DFT results

cubic BTO in Pm-3m by PET-OMAD-S (machine-learned potential) -> total energy with respect to the Amm2 structure 5.50 meV/atom